amorphous form of InGaZnO4, O atom (bonded to 2 In and 2 Ga; to 2 In and 1 Ga without the defect; 2.24 Å from the defect) at an O vacancy (charge 0; the missing O was bonded to 2 Ga and 1 Zn; nearest metals Ga at 1.6 Å, Zn at 1.6 Å, Ga at 1.7 Å, Zn at 3.1 Å and In at 3.3 Å) / HSE06 on r²SCAN geometries (remark: such values missed their lab check; a learned potential made the glass) / ¹⁷O quadrupolar coupling constant C_Q: 3.86 MHz
β-Si3N4 (P63/m), interstitial N, charge 0, spin 1/2, about Cs symmetry, nucleus: N with 1 N at 1.31 Å and 2 Si at 1.70 to 1.75 Å, part of the defect, 1.31 Å from the atom with the most spin / hybrid DFT (HSE06) / smallest-magnitude principal value of the ¹⁴N hyperfine tensor: -7.87 MHz / ¹⁴N principal hyperfine coupling constant (middle by magnitude): -8.36 MHz / largest-magnitude principal value of the ¹⁴N hyperfine tensor: 54.7 MHz / core contribution to A_iso(¹⁴N): -20.3 MHz
surface reaction HCOOH_ads → HCO_ads + OH_ads over Co(0001) / harmonic transition-state theory on RPBE//rev-vdW-DF2 (remark: the barrier may be far too high, as the path may not begin at the reactant's lowest pose) / log10 of the forward rate constant in s⁻¹ at 200 °C: 0.9 / log10 of the forward rate constant in s⁻¹ at 300 °C: 2.8 / log10 of the forward rate constant in s⁻¹ at 400 °C: 4.2 / log10 of the reverse reaction rate per site in s⁻¹ at unit coverages and 300 °C: 4.4 / base-10 logarithm of the reactive sticking coefficient at 300 °C: -13.4
Cu (Fm-3m), N trapped at a vacancy, vacancies in equilibrium, under 1 bar each of NH3 and H2, if no compound forms / DFT (r2SCAN) (remark: not checked against measurements) / log₁₀ solubility of N (N/host atomic ratio) at 100 °C: -44.0 / log₁₀ solubility of N (N/host atomic ratio) at 400 °C: -23.4 / log₁₀ solubility of N (N/host atomic ratio) at 800 °C: -13.7
the reaction CHNH2* → NH2* + CH* on Si-terminated PtSi(011) (axes b < a < c) / harmonic transition-state theory on optB88-vdW//rev-vdW-DF2 (remark: the same calculation in rev-vdW-DF2 missed its lab check on barriers) / log10 of the forward rate constant in s⁻¹ at 200 °C: 0.1 / log10 of the forward rate constant in s⁻¹ at 300 °C: 2.2 / log10 of the forward rate constant in s⁻¹ at 400 °C: 3.7
amorphous HfO2 with 6.7 OH per nm², reaction O-H* + Hf(OtBu)4 → O-Hf(OtBu)3* + tBuOH (Hf(OtBu)4 = tetrakis(tert-butoxo)hafnium) at a full inhibitor layer of (dimethylamino)trimethylsilane (bound by SiMe3(NMe2) + H* → SiC3H9* + C2H7N; 2.5 per nm²), 1.19 nm² cell, gas at 10 Pa / transition-state theory on HSE06-D3(BJ)//r²SCAN+rVV10 (remark: not checked against measurements; a surface atom is drawn up, over an unknown barrier; crowded by its periodic images; from a constrained structure, not a true saddle; one patch of a glass that a learned potential made; the top may be a constrained point on the way into the layer; with estimated vibrations) / log10 of net reaction events per site per second at 150 °C, disregarding competing reactions: -13.4 / log10 of net reaction events per site per second at 250 °C, disregarding competing reactions: -12.4 / log10 of net reaction events per site per second at 350 °C, disregarding competing reactions: -11.7
amorphous SiO2 with 4.1 OH/nm², reaction O-H* + Ru(EtCp)(dmpd) → O-Ru(dmpd)* + EtCpH (Ru(EtCp)(dmpd) = (2,4-dimethylpentadienyl)(ethylcyclopentadienyl)ruthenium), lateral cell area 1.45 nm², under 10 Pa of gas / transition-state theory on rev-vdW-DF2//r²SCAN+rVV10 (remark: this method missed its lab check on sticking probabilities; an approximate top, which may be no true saddle; one patch of a glass that a learned potential made; the saddle may be that of another motion; the slab has a lower form; with estimated vibrations) / log10 of net reaction events per site per second at 150 °C, disregarding competing reactions: -10.3 / log10 of net reaction events per site per second at 250 °C, disregarding competing reactions: -7.6 / log10 of net reaction events per site per second at 350 °C, disregarding competing reactions: -5.8 / log10 of net reaction events per site per second at 450 °C, disregarding competing reactions: -4.5
copper atom replacing gallium in a free-standing GaS monolayer / rev-vdW-DF2 (remark: such values missed their lab check) / (1+/2+) defect level above the top of the valence band: -0.98 eV / (1+/2+) defect level below the bottom of the conduction band: 3.40 eV / Fermi-level position of the +2/+1 charge-state transition, with the vacuum level as zero: -7.42 eV / (0/1+) defect level above the top of the valence band: -0.35 eV / (0/1+) defect level below the bottom of the conduction band: 2.78 eV / Fermi-level position of the +1/0 charge-state transition, with the vacuum level as zero: -6.80 eV